First-principles data

With TASK, we obtain for a regular Si-Si bond with added F near the interface of SiO2 on relaxed Si0.25Ge0.75(001) (0.7 Å into the Si0.25Ge0.75 from interface 2) (remark: one site in one model; one charge is only metastable; the passivant doesn't stay bonded at the defect; the defect moves or rebonds away from this site; the same calculation in HSE06 missed its lab check) a +1/-1 CTL relative to the Si₀.₂₅Ge₀.₇₅ VBM of -0.08 eV and a 0/-1 CTL relative to the Si₀.₂₅Ge₀.₇₅ VBM of -0.26 eV.